Simulation summary

We ran r²SCAN on a Zn atom (bonded to 4 O at 1.92 to 2.05 Å) (the lower in coupling of 2 such) in a-GaZnO (Ga:Zn = 1:5) (quenched sample no. 6, free of defects) (remark: such values missed their lab check; a learned potential made the glass) and found that its ⁶⁷Zn quadrupole coupling C_Q (eQV_zz/h) is 12.7 MHz and its quadrupolar asymmetry parameter ηQ is 0.81. We ran r²SCAN on a Zn atom (bonded to 5 O at 2.01 to 2.23 Å) in amorphous oxide with a metal composition of In:Ga:Zn = 5:1:6 (quenched sample no. 5, free of defects) (remark: such values missed their lab check; a learned potential made the glass) and found that its ⁶⁷Zn quadrupole coupling C_Q (eQV_zz/h) is 13.3 MHz and its quadrupolar asymmetry parameter ηQ is 0.43. When a Zn atom (bonded to 4 O; 3.41 Å from the defect) at an O vacancy holding two H (charge +2; as one H on metal and a hydroxyl; the missing O was bonded to 2 Ga and 1 Zn; nearest metals Ga at 1.7 Å, Ga at 1.9 Å, Zn at 2.3 Å, Zn at 2.7 Å and Ga at 3.4 Å) in a-GaZnO (Ga:Zn = 1:1) is calculated with HSE06 on r2SCAN geometries (remark: such values missed their lab check; a learned potential made the glass), the ⁶⁷Zn quadrupole coupling C_Q (eQV_zz/h) is -30.2 MHz. When a Zn atom (bonded to 4 O; 2.69 Å from the defect) at interstitial H (charge -1; as a hydroxyl; nearest metals Ga at 2.4 Å, Zn at 2.7 Å, Ga at 2.8 Å, Ga at 3.0 Å and Ga at 3.0 Å) in a-GaZnO (Ga:Zn = 2:1) is calculated with HSE06 on r2SCAN geometries (remark: such values missed their lab check; a learned potential made the glass; metals trap two of the electrons), the ⁶⁷Zn quadrupole coupling C_Q (eQV_zz/h) is 22.7 MHz. When a Zn atom (bonded to 4 O; to 3 O without the defect; 3.64 Å from the defect) at interstitial H (charge -1; as H on metal; nearest metals Zn at 1.6 Å, In at 1.9 Å, In at 3.1 Å, In at 3.3 Å and Zn at 3.5 Å) in amorphous In-Ga-Zn oxide (In:Ga:Zn = 2:1:3) is calculated with r²SCAN (remark: such values missed their lab check; a learned potential made the glass; usually not the lowest form at this charge), the ⁶⁷Zn quadrupole coupling C_Q (eQV_zz/h) is 30.6 MHz and the quadrupolar asymmetry parameter ηQ is 0.41. We ran r²SCAN on a Zn atom (bonded to 4 O; 2.76 Å from the defect) at an O vacancy holding one H (charge +1; as H on metal; the missing O was bonded to 1 In and 3 Zn; nearest metals Zn at 1.7 Å, Zn at 2.0 Å, Zn at 2.3 Å, In at 2.8 Å and In at 3.1 Å) in amorphous In-Zn oxide (In:Zn = 1:2) (remark: such values missed their lab check; a learned potential made the glass; includes a lasting rearrangement of the glass; the sign means little, as η is near 1) and found that its ⁶⁷Zn quadrupole coupling C_Q (eQV_zz/h) is -12.8 MHz and its quadrupolar asymmetry parameter ηQ is 0.98. When a Zn atom (bonded to 4 O at 1.97 to 2.01 Å) in amorphous In-Ga-Zn oxide (In:Ga:Zn = 3:2:1) (defect-free, quenched sample 7) is calculated with HSE06 on r2SCAN geometries (remark: such values missed their lab check; a learned potential made the glass; the sign means little, as η is near 1), the ⁶⁷Zn quadrupole coupling C_Q (eQV_zz/h) is 16.5 MHz. When a Zn atom (bonded to 3 O; to 4 O without the defect; 3.05 Å from the defect) at interstitial H (charge -1; as a hydroxyl; nearest metals Zn at 2.4 Å, Zn at 2.4 Å, Zn at 2.4 Å, Zn at 2.6 Å and Zn at 2.7 Å) in amorphous In-Zn oxide (In:Zn = 1:5) is calculated with HSE06 on r2SCAN geometries (remark: such values missed their lab check; a learned potential made the glass; metals trap two of the electrons, and in HSE06 such forms are almost never as stable as charge +1; includes a lasting rearrangement of the glass), the ⁶⁷Zn quadrupole coupling C_Q (eQV_zz/h) is -18.4 MHz.